compound & space group & case & functional & remark & result \\
\hline
gas-phase DEA reaction HCS + e⁻ → CH⁻ + S & - & - & r²SCAN-D4//ωB97X-D3(BJ) & not checked against measurements & thermochemical threshold energy at 0 K 4.77 eV \\
Nb & Im-3m & Pd on Nb's site & RPBE + defect scattering theory & - & residual resistivity in the dilute limit 2.58 μΩ cm per at.% \\
perovskite BaZrO3 & - & (110) film at +2% biaxial strain, space group Ibam, pseudocubic axes a ≤ b, single domain at 0 K and fixed strain & r²SCAN+rVV10 with PBEsol's Born charges and ε∞ & not checked against measurements & mean static permittivity 65.8; static permittivity normal to the film 45.2; static permittivity along a 54.0; static permittivity along b 54.2; static permittivity along c 89.0 \\
(Be, Si)-codoped w-GaN with Be on 12.5% and Si on 12.5% of cation sites & - & zero stress, one Ga36Be6Si6N48 special quasirandom structure (SQS) & DFT-PBEsol & the same calculation in HSE06 missed its lab check & calculated band gap (counting any defect levels) 1.93 eV \\
gaseous SiF2(OSiH3)⁺ & - & singlet, cation of: difluoro(siloxo)silicon & ωB97X-D3(BJ) & - & Si-F distance (center to ligand) 1.534 Å; Si-O distance (center to ligand) 1.519 Å; F-Si-F angle (at the central atom) 114 degrees; F-Si-O angle (at the central atom) 123 degrees \\
Ge-doped tetragonal ZrO2 (P42/nmc, 12.5% cation substitution) with dopants sequentially filling adjacent cation planes perpendicular to the a axis of the polar phase & - & no external stress, supercell composition Zr28Ge4O64 & HSE06 on r²SCAN+rVV10 geometries & the same calculation in r2SCAN+rVV10 missed its lab check & energy relative to the polar Pca21 phase 11.4 meV per formula unit \\
the third intermediate in the aqueous cleavage of the Si-N bond of SiF3-NHSiH3 (a cluster model of silicon nitride) by water (helped by H2PO4⁻) & - & 3 further explicit waters, etchant at 1 mol/L, associative path; at this point: adduct & B3LYP-D4/C-PCM & - & Si-N distance (bond to the leaving group) 1.962 Å \\
dried a-SiO2 slab with a free OH coverage of 1.4 nm⁻² and strained Si exposed at the surface & - & O atom (bonded to H and C; accepting an H bond from O, donating an H bond to O) of intact adsorbed acetylacetone (enol), θ = 0.69 nm⁻² & r²SCAN on r²SCAN+rVV10 geometries & one small patch, and a learned potential made the glass; the surface is metastable, as it has a lower form; at best metastable, as a reacted form is lower & Bader charge of O (ground state) -1.25 e; Bader charge of O (with the core hole, counting its charge) -0.75 e; adsorbate's gain of Bader electrons with the core hole (which overstates the charge transfer) 0.14 \\